Simulation summary

Ta2Nb2C3 (R3m) by PBEsol (remark: without LO-TO splitting) → highest optical phonon frequency at Γ 704 cm⁻¹
Li2AuP (P63/mmc) by PET-OMat-S (machine-learned potential) (remark: without LO-TO splitting) → highest optical phonon frequency at Γ 421 cm⁻¹
Ge5SSe2Te2 (Cm) by PET-OMat-S (machine-learned potential) (remark: without LO-TO splitting) → highest optical phonon frequency at Γ 236 cm⁻¹
PtS2 (P-3m1), atomically thin sheet, 3-layer by PBE+D3(BJ) (remark: without LO-TO splitting) → highest optical phonon frequency at Γ 341 cm⁻¹
HfZr2CN2 (Imm2) by PET-MAD-S 1.6 (machine-learned potential) (remark: without LO-TO splitting) → highest optical phonon frequency at Γ 576 cm⁻¹
Ge3C (R3m) by PBEsol (remark: without LO-TO splitting) → highest optical phonon frequency at Γ 624 cm⁻¹
MgCd3ZnTe5 (R3m) by SevenNet-0 (machine-learned potential) (remark: without LO-TO splitting) → highest optical phonon frequency at Γ 252 cm⁻¹
TiSiC2 (P63mc) by PBEsol (remark: without LO-TO splitting) → highest optical phonon frequency at Γ 793 cm⁻¹
Pb6SSe5 (C2/m) by MACE-MPA-0 (machine-learned potential) (remark: without LO-TO splitting) → highest optical phonon frequency at Γ 165 cm⁻¹
Y2ScInN4 (I-4m2) by MACE-MPA-0 (machine-learned potential) (remark: without LO-TO splitting) → highest optical phonon frequency at Γ 477 cm⁻¹
Hf3CN2 (P6322) by PET-OMAD-S (machine-learned potential) (remark: without LO-TO splitting) → highest optical phonon frequency at Γ 691 cm⁻¹
PtNiGeSi (Pmn21) by PET-OMat-S (machine-learned potential) (remark: without LO-TO splitting) → highest optical phonon frequency at Γ 430 cm⁻¹